{"compound": "4H-SiC", "system": "substitutional Pt impurity at the C site, +2 charged defect on a quasi-cubic C site of the 4H lattice", "method": "HSE06 (partly with r2SCAN force constants) + T-matrix", "remark": "not checked against measurements; the defect's scattering is probably a little low; a weak resonance can come from the cell's size; from a small supercell, whose images affect the defect strongly", "resonant phonon-scattering frequency [THz]": 2.5}